{"compound": "OH-terminated amorphous SiO2 (4.1 OH nm⁻²)", "system": "reaction O-H* + Ru(tmm)(CO)3 → O-Ru(CO)3(tmm·H)* (Ru(tmm)(CO)3 = tricarbonyl(trimethylenemethane)ruthenium) at a full inhibitor layer of butyltrihydroxysilane (bound by Si(nBu)(OH)3 + H* → SiC4H11O2* + H2O; 2.8 per nm²), less one molecule per cell,, at a gas pressure of 10 Pa, in a 1.45 nm² simulation cell", "method": "transition-state theory on rev-vdW-DF2//r2SCAN+rVV10", "remark": "not checked against measurements; one patch of a glass that a learned potential made; the slab has a lower form; with estimated vibrations", "activation energy for reaction out of the adsorbed state from the Arrhenius equation at 250 °C [eV]": 0.86, "base-10 logarithm of the unimolecular rate constant from the adsorbed state in s⁻¹ at 250 °C": 3.7, "decadic logarithm of the reverse reaction rate constant, k in s⁻¹, at 250 °C": 6.0, "log10 of the gross forward rate per site in s⁻¹ at 250 °C, not corrected for the reverse reaction": -5.5}